Ba2GaSbO6 (space group Fm-3m) / DFT (r2SCAN) (remark: doubtful) / direction-averaged hole mass mh (harmonic mean): 1.038 m_0
Hg3Zn3Se2S2Te2 (space group Cm) / DFT (r2SCAN) / direction-averaged hole mass mh (harmonic mean): 0.136 m_0 / maximum zone-centre vibrational frequency of the computational cell: 290.5 cm^-1 / excess enthalpy over a mechanical mixture of Cm Hg3Zn3Se4Te2 and Cm Hg3Zn3S4Te2: -6.766 meV atom⁻¹
SrIn2Se4 (space group I422) / DFT (PBEsol) / direction-averaged hole mass mh (harmonic mean): 0.664 m_0 / isotropic shear modulus μ (Hill approximation): 17.75 GPa / E_Hill: 44.74 GPa / elastic stiffness coefficient c11: 46.78 GPa / elastic stiffness coefficient c12: 20.34 GPa
Cd4PbS4Se (space group R3m) / WC / direction-averaged hole mass mh (harmonic mean): 0.403 m_0